According to rSCAN, Al₂BP₃ [P3m1, #156] (+3% strain along the [0001] axis, no transverse cell relaxation) has a strain energy per atom of 11.60 meV atom⁻¹ and a uniaxial stress (tension positive) of 6.962 GPa.